Computed values

GaNi4Pt4, (100) film, thickness ≈ 8 Å, indices referred to the ordered cell, Fe substituted for the outermost Ni | HSE06 hybrid DFT | theoretical bandgap energy: 0.00 eV
TlAgI2 (100) [I4/mcm, no. 140], d_slab = 12.3 Å | HLE17 | theoretical bandgap energy: 2.40 eV
Ni2Co, (0001) film, ≈12-Å-thick layer, film plane {111} in the underlying cubic frame, outermost Ni exchanged for Cu | PBEsol+DMFT | theoretical bandgap energy: 0.00 eV
AgBS2 (001) [C2/c, no. 15], d_slab = 4.6 Å | r2SCAN meta-GGA | theoretical bandgap energy: 2.62 eV
PbSr2Ge2 [Cmmm, no. 65] | HSE06 hybrid DFT | theoretical bandgap energy: 0.00 eV
HgZn3Te4 [Cm], (010) surface, 10.9 Å film | BEEF-vdW | theoretical bandgap energy: 1.21 eV
MgPSe3 [R-3], sheet, 3 layers | HSEsol | theoretical bandgap energy: 2.98 eV
Ba4Hg2As3P [Cm] | MS1 | theoretical bandgap energy: 0.40 eV
Zn2HgCdSe4 [Cm, no. 8] | HSE06 hybrid DFT | theoretical bandgap energy: 1.15 eV
AlCo2Ta2Sb [I-42d, no. 122] | HSEsol+SOC | theoretical bandgap energy: 1.30 eV
Pd2Pt3Ba8 [C2/m, no. 12] | HISS | theoretical bandgap energy: 0.00 eV
TlBaSb (10-10) [P63mc, no. 186], d_slab = 4.2 Å | HSE06 hybrid DFT | theoretical bandgap energy: 0.94 eV
Al8RhIr2, (001) film, thickness ≈ 11 Å, indices referred to the ordered cell, Ga substituted for the outermost Al | HSEsol | theoretical bandgap energy: 0.00 eV
SrBaAs4F16 [C2/m, no. 12] | r2SCAN0 | theoretical bandgap energy: 7.45 eV
Pt4Ni3CoFe4 [Imm2, no. 44] | DFT (PBEsol) | theoretical bandgap energy: 0.00 eV
Ni5ZrSc4 [P4/mmm, no. 123] | HSE06 hybrid DFT | theoretical bandgap energy: 0.00 eV